At the PBEsol level, the (100) face of Co2InSb (P21) (9.9 Å thin film) shows a density of electronic states g(E) within roughly 0.2 eV on either side of the Fermi level of 1.048 states/eV per atom, a DOS spin polarization near EF of -50.74 % and a largest atomic spin magnetic moment of 1.079 μB. At the PBE level, the (110) face of HfTiN2 (P4/mmm) (4.3 Å thin film) shows a density of electronic states g(E) within roughly 0.2 eV on either side of the Fermi level of 0.504 states/eV per atom.